First-principles data

La$_{4}$Co$_{2}$Zn$_{2}$BC in I4/mmm, #139; PBEsol; lowest optical phonon at the zone centre (negative if imaginary): -58.56 cm⁻¹